Computed values

crystal  symmetry  theory  result
potassium lithium molybdate  Cc, no. 9  at 0 K, r2SCAN  largest linear electro-optic coefficient at constant strain 1.72 pm/V; n³r^S in the optimum orientation 7.2 pm/V; maximum clamped n³r/ε (ε along the applied field) 1.27 pm/V
KNaPb2O3 (potassium sodium lead oxide)  P213, no. 198  HSE06 with spin-orbit coupling  HSE06 single-axis weight of the spin polarisation at the bottom of the conduction band 33 %; HSE06 spin-splitting energy ΔE at the CBM 168 meV; E_g (HSE06+SOC) 1.73 eV; single-axis spin fraction at the valence band edge in HSE06 33 %; VBM spin splitting (HSE06) 8 meV; α_R (CBM, HSE06) 1.26 eV Å